DFT results

- atomic O adsorbed on bare Ni(100), coverage 1.04 per nm²: r2SCAN+rVV10 (remark: this method missed its lab check) E_ads (negative for stable adsorption) -5.92 eV, ΔE_ads relative to ½ O2(g) -3.08 eV
- polar orthorhombic ZrO2 (space group 29) with cation-site Ba at 3.12% and compensating O vacancies on 1.56% of the O sublattice, film orientation (001), biaxial strain -2%, alloy model: one Zr31BaO63 SQS, domain state: single, tensor axes: 1 = long axis, 3 = P direction from the fluorite reference: DFT-LDA (remark: not checked against measurements; functionals disagree widely) piezoelectric coefficient e33 -1.35 C/m²
- reactant complex of the gas-phase oxygen transfer RhCl(PF3) + N2O → RhOCl(PF3) + N2, in the S = 1 spin state: ωB97M-V//ωB97X-D3(BJ) (remark: not checked against measurements) 298 K enthalpy referenced to the isolated reactants -25.1 kJ/mol
- non-crystalline In-Zn oxide of metal composition In:Zn = 1:5, Zn atom (with a share of the trapped electrons; neighbours O at 1.91, 2.02 and 2.07 Å; nearest metal Zn at 2.58 Å; 1.79 Å from the defect) at an O vacancy (charge 0; the missing O was bonded to 1 In and 3 Zn; nearest metals Zn at 1.7 Å, Zn at 1.8 Å, Zn at 2.1 Å, In at 2.2 Å and Zn at 2.9 Å): r²SCAN (remark: a learned potential made the glass; it may ionize in a larger cell) number of s electrons gained within the atom's sphere on introducing the defect 0.05
- oxygen vacancy in amorphous indium–gallium–zinc oxide (In:Ga:Zn atomic ratio 10:1:1), 177-atom supercell, sample 5: HSE06 + transition-state theory with r2SCAN prefactors (remark: a learned potential made the glass; not checked against measurements) Arrhenius E_a of defect diffusivity D, charge +2, 100–400 °C 1.16 eV, log₁₀(D₀ / cm² s⁻¹) for charge state +2, 100–400 °C -3.1
- SiC (space group P63mc, No. 186), V_Si defect at the basal 90° Shockley partial dislocation with Si core, 4H polytype, Burgers vector 1/3⟨1-100⟩, line along ⟨11-20⟩, glide plane (0001), core structure: glide set, with the single-period reconstruction, one defect per 12.3 Å of line: r²SCAN (remark: this method missed its lab check in Si; may include the metastable core's own relaxation; a neighbour fills the vacancy at the core or in the bulk) segregation energy to the dislocation for charge state +1, sign chosen so that positive means attraction 3.90 eV, segregation energy to the dislocation for charge state +2, sign chosen so that positive means attraction 3.73 eV, segregation energy to the dislocation for charge state 0, sign chosen so that positive means attraction 4.42 eV, segregation energy to the dislocation for charge state -1, sign chosen so that positive means attraction 3.65 eV
- BaSnO3 (perovskite), (110) film at +2% biaxial strain, space group Ibam, pseudocubic axes a ≤ b: GGA-PBEsol (remark: the same calculation in PBEsol on the r2SCAN+rVV10 structure missed its lab check; its symmetry isn't settled; the gap is narrow, which makes responses unsure) optical dielectric constant ε_opt (E ∥ a) 5.22, clamped-ion permittivity along the b axis 5.22, electronic (ion-clamped) permittivity along c 5.26
- the gas-phase ion-pair formation e⁻ + CH2FCF3 → CF3CHF⁺ + H⁻ + e⁻, parent molecule: 1,1,1,2-tetrafluoroethane: PBE0-D3(BJ)//ωB97X-D3(BJ) (remark: not checked against measurements) minimum energy thermochemically required for the reaction at 0 K 13.25 eV